Simulation summary

## Zr₆GeBi₂ (space group P6̄, no. 174)
GAM results
remark: doubtful: it relaxed to a cell whose proportions differ from the given one's by over 8%
volume: 23.0 Å³/atom